compound & method & remark & result \\
\hline
non-crystalline (Al$_{2}$O$_{3}$)$_{0.408}$(ZrO$_{2}$)$_{0.592}$ & r2SCAN with HSE06's shift & a learned potential made the glass & calculated E$_{Tauc}$ 5.402 eV; n at 633 nm 1.929 \\
non-crystalline (HfO$_{2}$)$_{0.883}$(Y$_{2}$O$_{3}$)$_{0.064}$(SiO$_{2}$)$_{0.053}$ & r²SCAN & a learned potential made the glass & low-frequency dielectric constant 18.501 \\
amorphous Hf46Al44La5Si5 oxynitride with 5% N & r2SCAN+rVV10 & a learned potential made the glass & average Al Born effective charge Z* 2.90 e; average Hf Born effective charge Z* 4.72 e; average La Born effective charge Z* 4.20 e; average N Born effective charge Z* -2.53 e; average O Born effective charge Z* -2.21 e; average Si Born effective charge Z* 3.25 e \\
non-crystalline Si$_{18}$Sb$_{19}$Te$_{63}$ (at.%) & r2SCAN+rVV10 & a learned potential made the glass & harmonic specific heat at 100 K 0.171 J/(g K); harmonic specific heat at 150 K 0.194 J/(g K); harmonic specific heat at 200 K 0.207 J/(g K); harmonic specific heat at 250 K 0.214 J/(g K); harmonic specific heat at 300 K 0.218 J/(g K); harmonic specific heat at 400 K 0.223 J/(g K) \\